{"formula": "perovskite cell of 8 SrTiO3 units with 4 of its strontium atoms replaced by barium", "case": "one quasi-random cell, (110) film at -2% biaxial strain, space group Ama2, pseudocubic axes a ≤ b", "xc": "LDA", "remark": "not checked against measurements; for one orientation of the dopants", "cell parameter a [Å]": 3.891, "lattice constant b [Å]": 3.891, "unit cell parameter c [Å]": 3.823, "volume per f.u. [Å³]": 57.83, "mean octahedron–anion–octahedron bond angle [deg]": 175.7, "largest absolute difference between a cell angle and 90° [deg]": 2.0}
{"formula": "Be/Hf co-doped zinc-blende GaN (8.33% Be and 8.33% Hf, as fractions of cation sites)", "case": "stress-free, Ga40Be4Hf4N48 SQS supercell, one configuration", "xc": "PBEsol", "remark": "not checked against measurements", "unit-cell parameter a [Å]": 4.493}
{"formula": "calcium and hafnium co-doped GaN, hexagonal BN-like polymorph with planarity enforced, 16.7% and 16.7% of cation sites respectively", "case": "in-plane lattice fixed to that of wurtzite (0001) at -2% biaxial strain, one Ga32Ca8Hf8N48 special quasirandom structure", "xc": "r2SCAN+rVV10", "remark": "not checked against measurements", "unit-cell parameter a [Å]": 3.281, "c lattice parameter [Å]": 5.396}
{"formula": "cation–anion codoped Pca2₁ ZrO2 (Y on 6.25% of cation sites, Cl on 3.12% of anion sites)", "case": "stress-free, Zr30Y2O62Cl2 SQS supercell, one configuration", "xc": "HSE06", "remark": "not checked against measurements", "unit-cell parameter a [Å]": 5.312, "b [Å]": 5.111, "c lattice parameter [Å]": 5.126}
{"formula": "cubic rocksalt (B1) GaN with magnesium and germanium substituting 12.5% and 12.5% of the cations, respectively", "case": "stress-free, Ga36Mg6Ge6N48 SQS supercell, one configuration", "xc": "r²SCAN", "remark": "not checked against measurements", "unit-cell parameter a [Å]": 4.225}
{"formula": "perovskite BaZrO3 with 1 Nb for Zr and 1 N for O in 8 formula units", "case": "lowest arrangement found, stress-free, space group P4, pseudocubic axes a ≤ b ≤ c", "xc": "LDA", "remark": "not checked against measurements", "cell parameter a [Å]": 4.123, "lattice constant b [Å]": 4.123, "unit cell parameter c [Å]": 4.167, "volume per f.u. [Å³]": 70.84, "mean octahedron–anion–octahedron bond angle [deg]": 172.2}
{"formula": "perovskite cell of 8 SrTiO3 units with 6 of its strontium atoms replaced by lead", "case": "single SQS, zero stress, space group P4mm, pseudocubic axes a ≤ b ≤ c", "xc": "PBEsol", "remark": "not checked against measurements", "cell parameter a [Å]": 3.884, "lattice constant b [Å]": 3.884, "unit cell parameter c [Å]": 4.091, "volume per f.u. [Å³]": 61.71, "mean octahedron–anion–octahedron bond angle [deg]": 168.1}
{"formula": "rock salt GaN with Zn on 25% of the cation sites and W on 8.33% of the cation sites", "case": "stress-free, one quasi-random Ga32Zn12W4N48 cell", "xc": "r²SCAN", "remark": "not checked against measurements", "unit-cell parameter a [Å]": 4.283}
{"formula": "layered hexagonal (held flat) GaN with Ca on 16.7% of the cation sites and Si on 16.7% of the cation sites", "case": "clamped to the wurtzite phase's (0001) plane at 0% biaxial strain, one quasi-random Ga32Ca8Si8N48 cell", "xc": "PBEsol", "remark": "not checked against measurements", "unit-cell parameter a [Å]": 3.238, "c lattice parameter [Å]": 5.126}
{"formula": "rutile cell of 8 TiO2 formula units with 2 Ti replaced with Al and 1 O atom removed", "case": "P1 configuration, lowest in energy of those found, (101) film with in-plane lattice 50% of the way from unstrained to IrO2-matched, ideal rutile setting", "xc": "PBEsol", "remark": "not checked against measurements; the film keeps a shear from its dopants' order", "cell parameter a [Å]": 4.573, "lattice constant b [Å]": 4.511, "unit cell parameter c [Å]": 2.951}
{"formula": "rock-salt phase of Al0.75Sc0.25N containing 2.08 at.% Ca (cation basis) and 2.08 at.% O (anion basis)", "case": "stress-free, Al35Sc12CaN47O SQS supercell, one configuration", "xc": "PBEsol", "remark": "not checked against measurements", "unit-cell parameter a [Å]": 4.189}
{"formula": "HfO2 (polar orthorhombic, No. 29) doped with Si and Ti on 6.25% and 6.25% of the cation sites respectively", "case": "stress-free, Hf28Si2Ti2O64 SQS supercell, one configuration", "xc": "LDA", "remark": "not checked against measurements; the polar phase is strongly distorted", "unit-cell parameter a [Å]": 5.218, "b [Å]": 4.934, "c lattice parameter [Å]": 4.970}